First-principles data

| formula | system | method | remark | result |
|---|---|---|---|---|
| bare α-Al2O3(0001) | reaction Zr(NEtMe)4 → Zr(NEtMe)3* + NEtMe* (dissociative adsorption), in-plane supercell area of 1.37 nm² | r2SCAN+rVV10 | charges from the smooth valence density | total Bader charge of the atoms that came from the gas (at the transition state) -0.11 e; total Bader charge of the atoms that came from the gas (with the products adsorbed) -0.16 e |
| pristine AlN(11-20) | reaction CBr4(g) → CBr3* + Br* (dissociative adsorption; CBr3 goes to the N atom and Br to the Al atom) at two bonded surface atoms (bare Al and bare N), in-plane supercell area of 1.07 nm² | r2SCAN+rVV10 | charges from the smooth valence density | total Bader charge of the atoms that came from the gas (after the step, with any gaseous product gone) -0.68 e |
| (10-10) α-quartz SiO2 bearing 7.6 vicinal OH groups per nm² | etch step (*O)3SiF + H2O(g) → (*O)2SiF(OH) + *OH (H2O breaking the Si-O back bond), simulation cell of 1.31 nm² | r2SCAN+rVV10 | charges from the smooth valence density | total Bader charge of the atoms that came from the gas (at the transition state) -0.08 e; total Bader charge of the atoms that came from the gas (with the products adsorbed) -0.10 e |
| GaN(10-10) with coadsorbed NH2 (one on each surface Ga) and H (one on each surface N) | etch step *NH + HBr(g) → Br (held as an anion, near the surface but with no covalent bond to it) + *NH-H (HBr splitting its H-Br bond), simulation cell of 0.99 nm² | r2SCAN+rVV10 | charges from the smooth valence density | total Bader charge of the atoms that came from the gas (with the products adsorbed) -0.33 e |
| clean GaP(001)-2×4 with mixed dimers | reaction AsH2C(CH3)3(g) → AsHC(CH3)3* + H* (dissociative adsorption; AsHC(CH3)3 goes to the Ga atom and H to the P atom) at the two atoms of one dimer (bare Ga and bare P), 2.36 nm² cell | r2SCAN+rVV10 | charges from the smooth valence density | total Bader charge of the atoms that came from the gas (at the transition state) 0.02 e; total Bader charge of the atoms that came from the gas (with the products adsorbed) -0.66 e |
| clean In0.5Ga0.5As(110) surface | etch step *GaCl + HCl(g) → *GaCl-Cl + H (on 1 As), where Cl is shared with In (HCl splitting its H-Cl bond; once the site has reacted with 1 HCl), simulation cell of 1.46 nm² | r2SCAN+rVV10 | the alloy is an ordered stand-in; charges from the smooth valence density | total Bader charge of the atoms that came from the gas (with the products adsorbed) -0.81 e |
| pristine AlAs(110) | reaction GeH4(g) → GeH3* + H* (dissociative adsorption; GeH3 goes to the Al atom and H to the As atom) at two bonded surface atoms (bare Al and bare As), in-plane supercell area of 1.36 nm² | r2SCAN+rVV10 | charges from the smooth valence density | total Bader charge of the atoms that came from the gas (at the transition state) -0.57 e; total Bader charge of the atoms that came from the gas (with the products adsorbed) -0.91 e |
| bare (111) surface of cubic bixbyite Y2O3 | etch step *YBr + HBr(g) → *YBr-Br + H (on 1 O) (HBr splitting its H-Br bond; once the site has reacted with 1 HBr), simulation cell of 1.94 nm² | r2SCAN+rVV10 | charges from the smooth valence density | total Bader charge of the atoms that came from the gas (with the products adsorbed) -0.10 e |
| β-Si3N4(0001) with 6.0 Cl and 6.0 NH per nm² | etch step (*N)2SiCl2 + HF(g) → (*N)SiCl2F + *NH (HF breaking the Si-N back bond; once the site has reacted with 1 HCl; the site also has a dative bond to *NH2), 1.50 nm² cell | r2SCAN+rVV10 | includes the relief of any strain from the step before; other bonds change too; charges from the smooth valence density | total Bader charge of the atoms that came from the gas (with the products adsorbed) -0.38 e |
| rutile-structured GeO2 (110) surface without adsorbates | etch step CF3I(g) → CF3 (on 1 O) + I (on 1 Ge) (CF3I breaking its C-I bond), simulation cell of 1.07 nm² | r2SCAN+rVV10 | sensitive to the slab's thickness; charges from the smooth valence density | total Bader charge of the atoms that came from the gas (at the transition state) 0.22 e; total Bader charge of the atoms that came from the gas (with the products adsorbed) 0.27 e |